{"compound": "HgPbS2 (mercury lead sulfide)", "space_group": "P4/mmm", "method": "DFT-PBE", "theoretical electronic band gap [eV]": 0.00}
{"compound": "Ge2N2O(010) surface", "space_group": "Cmc21", "system": "film 5.8 angstroms in thickness", "method": "HSE06@PBE", "theoretical electronic band gap [eV]": 2.62}